{"formula": "RuCl2(CO) adsorbed on Ru(0001)", "xc": "RPBE//rev-vdW-DF2", "remark": "the same calculation in rev-vdW-DF2 missed its lab check; some starts fell apart, so it may be short-lived", "formation energy referenced to solid Ru and gas-phase CH4, H2O, HCl and H2 [eV]": 0.87}
{"formula": "CH on the Si/Ti-terminated C54 TiSi2(131) surface (a < b < c setting)", "xc": "r2SCAN+rVV10//rev-vdW-DF2", "remark": "the same calculation in rev-vdW-DF2 missed its lab check", "formation energy ΔEf with respect to gaseous CH4 and H2 [eV]": 0.78}
{"formula": "MeCp adsorbed on Ir(211)", "xc": "RPBE//rev-vdW-DF2", "remark": "the same calculation in rev-vdW-DF2 missed its lab check", "formation energy ΔEf with respect to gaseous CH4 and H2 [eV]": 5.60}
{"formula": "BN(C(CH3)(NCH(CH3)2))(CH(CH3)2)(ads) on Co(0001)", "xc": "r2SCAN+rVV10//rev-vdW-DF2", "remark": "the same calculation in rev-vdW-DF2 missed its lab check", "E_f (vs. BH3(g), NH3(g), CH4(g), H2(g)) [eV]": 4.53}
{"formula": "interstitial F in loosely packed, low-density amorphous InGaZnO4 (5.24 g/cm³)", "case": "fluoride site in the -1 state, F–cation distances 2.11 Å (Ga), 2.17 Å (In), 2.25 Å (In), EF at the CB edge, vs. ½F2", "xc": "HSE", "remark": "a learned potential made the glass; not checked against measurements; one site in one model", "energy required to form the defect in charge state -1 [eV]": -2.84}
{"formula": "Rh(CH2CHCH2)2(CH2CHCH) adsorbed on Rh(111)", "xc": "optB88-vdW//rev-vdW-DF2", "remark": "the same calculation in rev-vdW-DF2 missed its lab check", "formation energy referenced to solid Rh and gas-phase CH4 and H2 [eV]": 7.28}
{"formula": "interstitial H near the interface of Hf0.5Zr0.5O2/SiO2 on Si(001)", "case": "0.3 Å into the amorphous SiO2 from interface 4, the lower (001) face of Si against SiO2, bonded to 1 O at charge +1, bonded to 1 Si at charge -1, Fermi level at the VBM of Si, against H2 molecules", "xc": "HSE", "remark": "one site in one model; not checked against measurements", "formation energy of the +1 charge state [eV]": 0.33, "formation energy of the 0 charge state [eV]": 1.62}
{"formula": "CH2CHCCH2(ads) on Mo(110)", "xc": "r2SCAN+rVV10//rev-vdW-DF2", "remark": "the same calculation in rev-vdW-DF2 missed its lab check", "formation energy ΔEf with respect to gaseous CH4 and H2 [eV]": 2.28}
{"formula": "self-trapped holes (a peroxide at charge +2) in amorphous In-Zn oxide (In:Zn = 5:1)", "case": "on atoms within a few Å of an O site at the top of the valence band, originally bonded to Zn at 1.87 Å, Zn at 1.88 Å, In at 2.07 Å, Fermi level at the conduction band minimum, against the perfect film", "xc": "HSE", "remark": "a learned potential made the glass; not checked against measurements, and a related check on crystals missed; a single hole may be bound too weakly; one site in one model", "energy required to form the defect in charge state +1 [eV]": 1.33}
{"formula": "O at an interstitial site in amorphous In-Ga-Zn oxide (In:Ga:Zn = 5:1:6 at. ratio)", "case": "at a site where it rests at charge 0 as a peroxide ion, with O bonded to In at 2.17 Å, Zn at 2.21 Å, In at 2.55 Å, and O bonded to In at 2.13 Å, In at 2.38 Å, In at 2.41 Å, Fermi level at the conduction band minimum, against ½O2", "xc": "r²SCAN", "remark": "a learned potential made the glass; not checked against measurements, and a related check on crystals missed; one site in one model", "energy required to form the defect in charge state 0 [eV]": 0.30}
{"formula": "N on O's site in amorphous Ga-Zn oxide (Ga:Zn = 2:1)", "case": "at an O site originally bonded to Ga at 1.85 Å, Ga at 1.90 Å, Ga at 1.90 Å, Fermi level at the conduction band minimum, against ½N2 and ½O2", "xc": "HSE", "remark": "a learned potential made the glass; not checked against measurements, and a related check on crystals missed; one site in one model", "energy required to form the defect in charge state +1 [eV]": 5.73, "energy required to form the defect in charge state -1 [eV]": 2.65}
{"formula": "Mo(CH3C(CH2)(CH3)N) adsorbed on Si-terminated tetragonal MoSi2(112)", "xc": "rev-vdW-DF2", "remark": "this method missed its lab check", "formation energy w.r.t. Mo(s) + CH4(g) + NH3(g) + H2(g) [eV]": 2.56}
{"formula": "single H trapped at an O vacancy in amorphous Ga–Zn–O with an Ga:Zn cation ratio of 1:1", "case": "averaged over sites, EF = CBM, ½O2 and ½H2 references", "xc": "DD-PBE0", "remark": "a learned potential made the glass; not checked against measurements", "energy required to form the defect in charge state +1 [eV]": 4.50}
{"formula": "CHCCHCHC* on Si-terminated NbSi2(10-12)", "xc": "RPBE//rev-vdW-DF2", "remark": "the same calculation in rev-vdW-DF2 missed its lab check", "formation energy ΔEf with respect to gaseous CH4 and H2 [eV]": 7.06}